First-principles data

| Crystal | Space group | Theory | Remark | Formation energy from the elements [eV/atom] | measured |
|---|---|---|---|---|---|
| Hf2TiSe6 | #164 | rev-vdW-DF2 | - | -1.27 | - |
| Ru5Co3Ni2 | #65 | PBE | - | 0.16 | - |
| Sr3V4O9 | #5 | PBE+U | - | -2.75 | - |
| CdInS2Br | #12 | PET-OMAD-S (machine-learned potential) | - | -0.69 | - |
| PdPt2Ni2 | #44 | PBEsol | - | 0.00 | - |
| ZrCoSi2 | #31 | PBE | - | -0.66 | - |
| AlB3As4 | #44 | r²SCAN+D3(BJ) | doubtful: it includes the strain energy of another functional's geometry | 0.44 | - |
| MoO3 | Cmcm | rev-vdW-DF2 | - | -2.06 | MoO3 (orthorhombic, Pnma): formation enthalpy = -745 kJ/mol, or -1.93 eV/atom (298 K) |
| WReS3Se | Cm | MACE-MPA-0 (machine-learned potential) | doubtful: it includes the strain energy of another functional's geometry | -0.51 | - |
| FeNiC2O6 | #148 | LDA | not the ground state; doubtful: it includes the strain energy of another functional's geometry | -1.36 | - |
| Eu2GaAl3 | R-3m | PBEsol | - | -0.50 | - |
| FeCoNi2B4 | #25 | PET-OMat-S (machine-learned potential) | - | -0.30 | - |
| In3GaAs2Sb2 | #8 | WC | - | -0.14 | - |
| CaCdSSe | Pmm2 | PET-OMat-S (machine-learned potential) | - | -1.21 | - |
| CrFe3O6 | R3 | LDA | - | -1.89 | - |
| LuSiGeTaO8 | #119 | r2SCAN | - | -2.92 | - |
| GeCO4 | #216 | r2SCAN | - | -1.08 | - |
| Pb2HfZrO6 | #160 | PBEsol | - | -2.62 | - |
| CaMgF4 | #123 | rSCAN | doubtful: it includes the strain energy of another functional's geometry | -3.92 | - |
| Sc3YAl2N6 | Pmm2 | PBEsol | - | -1.66 | - |
| CdSnGe2O4 | #107 | rev-vdW-DF2 | - | -1.20 | - |
| YScIn2N4 | #166 | PET-OMAD-S+D3(BJ) (machine-learned potential) | - | -1.02 | - |
| WPt3 | #139 | vdW-DF-cx | doubtful: it includes the strain energy of another functional's geometry | -0.26 | - |
| MnFePd6 | #123 | PBEsol | - | -0.16 | - |